First-principles data

When FeAl₂Cd₄ in C2/m, no. 12 is calculated with WC (remark: doubtful: it includes the strain energy of another functional's geometry), the energy of mixing ΔE_mix (reference states: FeAl₆ and FeCd₆, both in space group Cmcm) is 65.12 meV per atom.